First-principles data

o-HfO2 (space group Pca21, #29), titanium–scandium defect pair (Ti_{Hf}–Sc_{Hf}), charge 0, spin 1/2, about C1 symmetry, nucleus: Ti with 7 O at 1.98 to 2.28 Å, part of the defect, 2.03 Å from the atom with the most spin / hybrid DFT (HSE06) (remark: transition-metal guests' couplings missed their lab check; a lower, rearranged state exists; the electron may be partly the host's own; the orbital term is left out, and may be large) / dipolar hyperfine constant T for ⁴⁷Ti (A∥ = a_iso + 2T): -0.20 MHz
wurtzite AlN (space group P63mc, #186), titanium–gallium defect pair (Ti_{Al}–Ga_{Al}), charge 0, spin 1/2, about C1 symmetry, nucleus: Ti with 4 N at 1.96 to 2.05 Å, part of the defect and with the most spin / DD-PBE0 on HSE06 geometries (remark: transition-metal guests' couplings missed their lab check; the orbital term is left out, and may be large) / dipolar hyperfine constant T for ⁴⁷Ti (A∥ = a_iso + 2T): 14.7 MHz
4H-SiC (space group P63mc, #186), titanium–carbon defect pair (Ti_{Si}–C_{Si}), 4H polytype, charge -1, spin 1/2, on the quasi-cubic site of Si and the quasi-cubic site of Si, about C1 symmetry, nucleus: Ti with 4 C at 2.05 to 2.10 Å, part of the defect and with the most spin / DD-PBE0 on HSE06 geometries (remark: transition-metal guests' couplings missed their lab check; the orbital term is left out, and may be large) / dipolar hyperfine constant T for ⁴⁷Ti (A∥ = a_iso + 2T): -10.9 MHz
hafnium zirconium oxide HfZrO4 (space group Pc, #7), titanium–carbon defect pair (Ti_{Hf}–C_{O}), polar orthorhombic phase, Hf and Zr in alternate (001) planes, charge -1, spin 1/2, on the O site with 2 Hf and 1 Zr at a mean 2.11 Å, about C1 symmetry, nucleus: Ti with 1 C at 1.90 Å and 6 O at 2.06 to 2.42 Å, part of the defect, 1.9 Å from the atom with the most spin / PBEsol on HSE06 geometries (remark: transition-metal guests' couplings missed their lab check; this charge is never the stable one; the orbital term is left out, and may be large) / dipolar hyperfine constant T for ⁴⁷Ti (A∥ = a_iso + 2T): 2.56 MHz